{"compound": "Si on C's site near the interface of SiO2 on 4H-SiC(11-20)", "system": "0.3 Å into the 4H-SiC from interface 2, at a site bonded to 1 O + 3 Si", "method": "TASK", "remark": "one site in one model; the same calculation in HSE06 missed its lab check", "transition level above valence band of 4H-SiC (+1/0) [eV]": 1.00}
{"compound": "threefold-coordinated C atom with one dangling bond and three Si neighbours, near the interface between Al2O3 and 4H-SiC(0001)", "system": "1.1 Å into the 4H-SiC from its (000-1) carbon-face interface with Al2O3 (interface 2)", "method": "hybrid DFT (HSE06)", "remark": "one site in one model; one charge is only metastable; this method failed its lab check", "transition level above valence band of 4H-SiC (+1/0) [eV]": -0.11}